Simulation summary

HSE06@PBE run on orthorhombic Al2LiNaSe4 (space group C2221, No. 20), (1 0 0)-oriented surface, 9.1 Å thick film finished: calculated band gap E_g = 2.04 eV